Computed values

gaseous Ta(NEt2)3, name: tris(diethylamido)tantalum by ωB97X-D3(BJ) => Hirshfeld charge on Ta 0.30 e, Hirshfeld charge on each diethylamido ligand -0.10 e